crystal; system; functional; remark; N(film)–Pt(electrode) contacts per unit interface area [per nm²]; shortest distance from a film nitrogen atom to an electrode platinum atom [Å]; average N(film)–Pt(electrode) bond length [Å]; Sc(film)–Pt(electrode) contacts per unit interface area [per nm²]; shortest distance from a film scandium atom to an electrode platinum atom [Å]; average Sc(film)–Pt(electrode) bond length [Å]
wurtzite Al0.67Sc0.33N(0001) capacitor with short-circuited Pt(111) electrodes; 8 cation planes thick, ordered alloy with zigzag chains of the rarer cation, fcc Pt strained to fit the film, single domain, with In in place of all the outermost cations at its top interface, polarized toward the top interface, at the interface that the polarization points away from; r2SCAN+rVV10; not checked against measurements; 10.9; 2.08; 2.11; 14.5; 2.68; 3.33